| crystal | case | method | remark | reflected Ar kinetic energy [eV] | percentage of initial kinetic energy retained by the reflected argon [%] |
|---|---|---|---|---|---|
| fluorinated monoclinic HfO<sub>2</sub>(-111) with 18.3 F per nm², after 2.3 exchanges per nm² of O for 2 F | one impact of a neutral 25 eV Ar atom, θ<sub>i</sub> = 0°, b = 1.32 Å from F at +1.0 Å and 0.56 Å from Hf at −0.5 Å relative to the top, T<sub>slab</sub> = 0 K | r²SCAN molecular dynamics | not checked against measurements; the total energy wasn't well conserved; one trajectory, not a mean | 11.26 | 45.0 |